Calculated properties

## Al substituting for Cu at the metastable form of the coincidence interface of Al-terminated θ-CuAl2(001) with N-terminated WC-type TaN(0001), 1.08 nm² per antisite atom, 3:15 surface unit cells, rotation angle 15°, misfit strains of 0.1% and -3.7% taken up by TaN
r2SCAN results
remark: not checked against measurements; an idealized interface, with no sites tried inside the TaN; the clean interface may be only metastable; a lower structure may exist; the fracture surfaces are metastable; the conductor would break within itself first
free-surface segregation energy from a substitutional site in bulk CuAl2 (negative if bound) (antisite atom on the CuAl2 fracture surface): -0.88 eV